## SiO2(101) (α-cristobalite, 4.9 single silanols/nm²), band of the bend of OH bonded to Si (mixed with the Si-O stretch of OH bonded to Si; motion of the slab's own bonds; one mode per cell) at the reacting site after the step Hf-O-H* + SiMe3(NMe2) → Hf-O-SiMe3* + HNMe2 (earlier: HfCl4 binds at O-H and loses Cl as HCl, then H2O replaces the grafted group's Cl with OH, releasing HCl (three times)), simulation cell of 1.6 nm²
PBEsol results
remark: not checked against measurements; another conformer than in r2SCAN+rVV10; a dipole slope is far from the other methods'; the product may have lower forms
infrared intensity (per cell, field normal to the surface): 28 km/mol